DFT results

attack of aqueous HF on Si(SiH$_{3}$)$_{3}$–H (molecular model of Si) with Si–H bond rupture, 6 further explicit waters, etchant at 1 mol/L, associative path by r²SCAN-D4/SMD//B3LYP-D4 (remark: this method missed its lab check; the change with temperature is unreliable) => log10 of the Eyring rate per bond in s⁻¹ (80 °C, 1 mol/L of etchant) -1.0
Co diffusion along the coincidence interface of Cu(111) with N-terminated wurtzite AlN(000-1), matched at 13:9 surface cells, rotated by 13.9°, AlN strained by -2.2% and -2.2% by r2SCAN (remark: this method missed its lab check; an idealized interface; the cell's two interfaces act on each other across the thin layer) => segregation energy from its most stable site in bulk Cu (negative if bound) -0.27 eV